Calculated properties

With ωB97M-V/SMD//B3LYP-D4, we obtain for the first intermediate in the aqueous cleavage of the Ge-Ge bond of Ge(OH)3-GeH3 (a cluster model of germanium) by OH⁻ with N(CH3)4⁺ (3 further explicit waters, etchant at 1 mol/L, its parts already together, associative path; at this point: adduct) a Ge-Ge Wiberg bond order (bond to the leaving group) of 0.88, an intrinsic atomic orbital charge on the central Ge of 1.34 e and an intrinsic atomic orbital charge on the leaving Ge of 0.19 e.
With ωB97M-V/SMD//B3LYP-D4, we obtain for the first transition state in the aqueous cleavage of the Ge-Ge bond of GeH(OH)2-GeH3 (a cluster model of germanium) by OH⁻ with N(CH3)4⁺ (3 further explicit waters, etchant at 1 mol/L, its parts already together, associative path; at this point: Ge-O forms and 2 H transfers) a Ge-Ge Wiberg bond order (bond to the leaving group) of 0.94, an intrinsic atomic orbital charge on the central Ge of 1.02 e, an intrinsic atomic orbital charge on the leaving Ge of 0.24 e and a Ge-O Wiberg bond order (forming bond) of 0.21.
With ωB97M-V/SMD//B3LYP-D4, we obtain for the transition state in the aqueous cleavage of the Ge-Ge bond of GeH2(GeH3)-GeH3 (a cluster model of germanium) by HF2⁻ (2 further explicit waters, etchant at 1 mol/L, direct path with no adduct; at this point: 2 Ge-F bonds form, Ge-Ge breaks and H transfer) a Ge-Ge Wiberg bond order (bond to the leaving group) of 0.03, an intrinsic atomic orbital charge on the central Ge of 0.72 e and an intrinsic atomic orbital charge on the leaving Ge of -0.26 e.
Calculations on the intermediate in the aqueous oxidation of the Ge-Ge bond of Ge(OH)2-Ge on an edge of a ten-atom cage cut from germanium and capped with H, as on a (100) face (a cluster model of germanium) by HO2⁻ (3 further explicit waters, etchant at 1 mol/L, multistep oxidation; at this point: adduct) with ωB97M-V/SMD//B3LYP-D4 yield a Ge-Ge Wiberg bond order (bond to the leaving group) of 0.89, an intrinsic atomic orbital charge on the central Ge of 0.95 e and an intrinsic atomic orbital charge on the leaving Ge of 0.00 e.
With ωB97M-V/SMD//B3LYP-D4, we obtain for the second transition state in the aqueous cleavage of the Ge-Ge bond of GeH(OH)2-GeH3 (a cluster model of germanium) by HF2⁻ with NH4⁺ (3 further explicit waters, etchant at 1 mol/L, its parts already together, associative path; at this point: Ge-Ge breaks) a Ge-Ge Wiberg bond order (bond to the leaving group) of 0.14, an intrinsic atomic orbital charge on the central Ge of 1.50 e and an intrinsic atomic orbital charge on the leaving Ge of -0.36 e.
Calculations on the second transition state in the aqueous oxidation of the Ge-Ge bond of Ge(GeH3)(OH)2-GeH3 (a cluster model of germanium) by peracetic acid (3 further explicit waters, etchant at 1 mol/L, multistep oxidation; at this point: 2 Ge-O bonds form, Ge-Ge breaks and O-O breaks) with ωB97M-V/SMD//B3LYP-D4 (remark: probably too high, as this functional overestimates saddles with a long O-O bond) yield a Ge-Ge Wiberg bond order (bond to the leaving group) of 0.65, an intrinsic atomic orbital charge on the central Ge of 0.99 e, an intrinsic atomic orbital charge on the leaving Ge of 0.33 e and a Ge-O Wiberg bond order (forming bond) of 0.06.